Formula & Case & Method & Remark & ¹⁷O quadrupolar coupling constant C_Q [MHz] \\
\hline
amorphous multicomponent oxide with In, Ga and Zn cations in a mole ratio of 1:1:2 & O atom (bonded to 1 Ga and 3 Zn; 3.02 Å from the defect) at an O vacancy holding one H (charge +1; as H on metal; the missing O was bonded to 1 In and 2 Zn; nearest metals Zn at 1.8 Å, In at 2.0 Å, Zn at 2.8 Å, Zn at 2.9 Å and Zn at 3.0 Å) & HSE06 on r2SCAN geometries & such values missed their lab check; a learned potential made the glass & 3.60 \\
amorphous InGaZnO4 & O atom (bonded to 2 In, 1 Ga and 1 Zn; 3.12 Å from the defect) at an O vacancy holding two H (charge +2; as one H on metal and a hydroxyl; the missing O was bonded to 1 Ga and 3 Zn; nearest metals Zn at 1.8 Å, Zn at 1.9 Å, Zn at 2.7 Å, Ga at 3.1 Å and In at 3.4 Å) & LAK on r2SCAN geometries & such values missed their lab check; a learned potential made the glass & -2.80 \\